Task: estimate the r²SCAN result for an O atom (bonded to 2 In and 2 Ga at 1.88 to 2.41 Å) in amorphous In-Ga-O with In:Ga = 2:1 (defect-free, quenched sample 5) (remark: such values missed their lab check; a learned potential made the glass).
Answer: nuclear quadrupole coupling constant C_Q of ¹⁷O 2.29 MHz and electric field gradient asymmetry parameter 0.89

Task: estimate the HSE06 on r²SCAN geometries result for an O atom (bonded to 1 In and 2 Zn; 3.70 Å from the defect) at interstitial H (charge -1; as a hydroxyl; nearest metals Zn at 2.5 Å, Zn at 2.5 Å, In at 2.7 Å, In at 2.9 Å and Zn at 3.0 Å) in amorphous In-Zn-O with In:Zn = 1:2 (remark: such values missed their lab check; a learned potential made the glass; it may ionize in a larger cell; metals trap two of the electrons, and in HSE06 such forms are almost never as stable as charge +1; includes a lasting rearrangement of the glass).
Answer: nuclear quadrupole coupling constant C_Q of ¹⁷O 5.56 MHz

Task: estimate the LAK on r²SCAN geometries result for an O atom (bonded to 4 Zn; 3.26 Å from the defect) at an O vacancy holding two H (charge 0; as two H on metals; the missing O was bonded to 4 Zn; nearest metals Zn at 2.0 Å, Zn at 2.1 Å, Zn at 2.4 Å, Zn at 2.8 Å and Zn at 2.9 Å) in amorphous Ga-Zn oxide (Ga:Zn = 1:5) (remark: such values missed their lab check; a learned potential made the glass; includes a lasting rearrangement of the glass).
Answer: nuclear quadrupole coupling constant C_Q of ¹⁷O 1.87 MHz

Q: What does r²SCAN give for an O atom (bonded to 2 In and 1 Ga at 1.80 to 2.16 Å) in amorphous In-Ga-Zn oxide (In:Ga:Zn = 3:2:1) (defect-free, quenched sample 6) (remark: such values missed their lab check; a learned potential made the glass)?
A: The nuclear quadrupole coupling constant C_Q of ¹⁷O is 5.13 MHz and the electric field gradient asymmetry parameter is 0.42.